We ran HSE06 (relaxed in HSE06) on the molecular O₂ interstitial defect in a-InGaZnO₄ cooled at a rate of 3 K ps⁻¹ (remark: a learned potential made the glass; not checked against measurements, and a related check on crystals missed) and found that its standard deviation over sites beside voids of the effective correlation energy U is 0.24 eV. When an interstitial O2 molecule in amorphous In2O3 is calculated with HISS (remark: a learned potential made the glass; not checked against measurements, and a related check on crystals missed), the standard deviation over sites beside voids of the effective correlation energy U is 0.64 eV.